First-principles data

We ran r2SCAN meta-GGA on HfTiIr2Co2Zn2 [P-4m2] and found that its length of lattice vector a is 4.266 angstrom and its unit-cell edge length c is 6.061 angstrom.
When Au<sub>2</sub>Ca<sub>2</sub>Ba [I4/mmm] is calculated with r2SCAN meta-GGA, the length of lattice vector a is 4.843 angstrom, the unit-cell edge length c is 13.29 angstrom, the ρ is 6.512 g/cc, the avg. NN distance r<sub>NN</sub> is 3.126 angstrom and the minimum distance between any two atoms is 2.891 angstrom.
We ran r2SCAN meta-GGA on an arsenic dopant on a sulfur site (site 1 of 2) in Ga<sub>2</sub>Cu<sub>2</sub>S<sub>3</sub>Te [C2] (on 1 of 12 sublattice sites) and found that its length of lattice vector a is 12.27 angstrom, its lattice constant b is 5.465 angstrom, its unit-cell edge length c is 5.512 angstrom, its doped-site bond distance d<sub>avg</sub>, averaged over the 4 nearest neighbours is 2.369 angstrom and its lattice volume change on a per-atom basis is 0.816 %.
We ran r2SCAN meta-GGA on a cadmium dopant on a silver site in GaAgMg<sub>2</sub>Se<sub>4</sub> [I-42m] (on 1 of 8 sublattice sites) and found that its length of lattice vector a is 6.018 angstrom, its unit-cell edge length c is 11.39 angstrom, its doped-site bond distance d<sub>avg</sub>, averaged over the 4 nearest neighbours is 2.686 angstrom and its lattice volume change on a per-atom basis is 0.770 %.